HSE06+SOC run on HfTi2N4 (Cmcm), electrons finished: maximum power factor divided by relaxation time at room temperature = 2.1 ×10¹⁰ W/(m K² s), maximum power factor divided by relaxation time at 600 K = 6.4 ×10¹⁰ W/(m K² s), maximum power factor divided by relaxation time at 900 K = 12 ×10¹⁰ W/(m K² s)
HSE06+SOC run on BiCdS2Br (C2/m), electrons finished: thermopower S with 1e+18 carriers/cm³ at room temperature = -511 μV K⁻¹, thermopower S with 1e+19 carriers/cm³ at room temperature = -315 μV K⁻¹, thermopower S with 1e+20 carriers/cm³ at room temperature = -144 μV K⁻¹, thermopower S with 1e+21 carriers/cm³ at room temperature = -25 μV K⁻¹